DFT results

second transition state in the aqueous cleavage of the B-O bond of B(OH)F-OSi(OH)3 (a cluster model of borosilicate glass) by HF with H3PO4, 3 further explicit waters, etchant at 1 mol/L, its parts already together, associative path; at this point: 2 H transfers
functional: ωB97M-V/SMD//B3LYP-D4
Wiberg bond index (WBI) for the B-O bond to the departing group: 0.72
IAO-derived charge of the boron center: 1.02 e
leaving O atom charge (IAO): -0.90 e

second transition state in the aqueous cleavage of the B-O bond of B(OH)F-OSi(OH)3 (a cluster model of borosilicate glass) by H2PO4⁻, 3 further explicit waters, etchant at 1 mol/L, associative path; at this point: B-O breaks and H transfer
functional: ωB97M-V/SMD//B3LYP-D4
Wiberg bond index (WBI) for the B-O bond to the departing group: 0.22
IAO-derived charge of the boron center: 1.00 e
leaving O atom charge (IAO): -0.86 e